Calculated properties

Crystal & Space group & System & Theory & Calculated VBM–CBM gap [eV] \\
\hline
AgTiAl2 & P-6m2 & on the lattice of AgCuAl2 & AM05 & 0.00 \\